According to PBE+U, MgCuFeF6 [P321, trigonal] has an a of 8.912 Å and a c of 4.726 Å.
According to r2SCAN, Ta2NbW2C5 [C2/m, monoclinic] (+0.75% uniaxial strain along [001]) has an a of 10.40 Å, a b of 3.121 Å, a c of 7.723 Å, a D_calc of 13.42 g/cm^3, an average nearest-neighbor distance of 2.181 Å and a shortest bond length from W to its first coordination sphere of 2.144 Å.
According to PBE, Ru2IrCuAl4 [Pmmm, orthorhombic] has an a of 3.046 Å, a b of 4.210 Å, a c of 8.442 Å, a D_calc of 8.680 g/cm^3, an average nearest-neighbor distance of 2.575 Å and a shortest bond length from Cu to its first coordination sphere of 2.598 Å.
According to PBE, CoIr2NiSi4 [Pm] (at 8 GPa) has an a of 5.263 Å, a b of 3.255 Å, a c of 6.027 Å, a D_calc of 9.880 g/cm^3, an average nearest-neighbor distance of 2.326 Å and a shortest bond length from Si to its first coordination sphere of 2.289 Å.
At the PBEsol level, NaMg14V [P-6m2, hexagonal] (-0.8% biaxial strain in the (0001) plane) shows an a of 6.287 Å, a c of 10.29 Å, a D_calc of 1.953 g/cm^3, an average nearest-neighbor distance of 3.073 Å, a shortest bond length from Mg to its first coordination sphere of 3.037 Å and a longest Mg–X distance (X = first-shell neighbor) of 3.248 Å.
At the PBE level, Pt3Zn3Sn2 [Pm] (+1.6% uniaxial strain along [010]) shows an a of 5.610 Å, a b of 4.083 Å, a c of 7.054 Å, a D_calc of 11.14 g/cm^3, an average nearest-neighbor distance of 2.592 Å and a shortest bond length from Sn to its first coordination sphere of 2.624 Å.
At the r2SCAN level, nitratine (NaNO3) [R-3c] shows an a of 5.066 Å, a D_calc of 2.345 g/cm^3 and an average nearest-neighbor distance of 1.480 Å. As measured, it has a = 5.07, c = 16.829 Å (soda niter (calcite type), 298 K, X-ray diffraction) and a density of 2.261 g/cm³ (soda niter, from X-ray cell).
According to PBE, TiTaC2 [P4/mmm, tetragonal] has an a of 3.123 Å, a c of 4.408 Å, a D_calc of 9.762 g/cm^3 and an average nearest-neighbor distance of 2.204 Å.
According to r2SCAN, ZnPtO3 [Cmcm] (at 4 GPa) has an a of 3.032 Å, a b of 9.465 Å, a c of 7.037 Å, a D_calc of 10.15 g/cm^3, an average nearest-neighbor distance of 2.016 Å and a shortest bond length from Zn to its first coordination sphere of 2.028 Å.
According to PBEsol, CoAg [P-6m2, hexagonal] (-1% biaxial strain in the (11-20) plane) has an a of 2.651 Å, a c of 4.430 Å, a D_calc of 10.18 g/cm^3, an average nearest-neighbor distance of 2.651 Å, a shortest bond length from Co to its first coordination sphere of 2.651 Å and a longest Co–X distance (X = first-shell neighbor) of 2.702 Å.
At the PBE level, Ga3AlO6 [Cm] shows an a of 12.31 Å, a b of 3.039 Å, a c of 5.837 Å, a D_calc of 5.206 g/cm^3, an average nearest-neighbor distance of 1.878 Å and a β (conventional cell) of 104.0 degrees.
According to PBE, AuCuCd2Pb2 [F222] (+3% uniaxial strain along [001]) has an a of 5.361 Å, a b of 9.972 Å, a c of 10.53 Å, a D_calc of 10.62 g/cm^3, an average nearest-neighbor distance of 2.908 Å and a shortest bond length from Pb to its first coordination sphere of 3.093 Å.